Calculated properties

r2SCAN predicts that Ce2Pt3Al5 in Cmc21 has a net magnetization of 0.00 Bohr magnetons per atom.
r2SCAN predicts that Sb2 Sc3 Te1 in No. 139 has a net magnetization of 0.00 Bohr magnetons per atom.
HSE06 predicts that Ca1 O3 Zn2 in No. 71 has a net magnetization of 0.00 Bohr magnetons per atom.
r2SCAN+U gives Ni1 O4 Te1 in No. 14 a net magnetization of 0.00 Bohr magnetons per atom.
r2SCAN predicts that Er3 N1 Tl1 in No. 221 (remark: 4f moments left out) has a net magnetization of 0.00 Bohr magnetons per atom.
r2SCAN predicts that Ag1 Al1 Cd2 Te4 in No. 121 has a net magnetization of 0.00 Bohr magnetons per atom.
HSE06 predicts that cadmium tetraphosphide (CdP4) in No. 14 has a net magnetization of 0.00 Bohr magnetons per atom.
r2SCAN+D4 gives Au2 S1 Te1 in No. 8 a net magnetization of 0.00 Bohr magnetons per atom.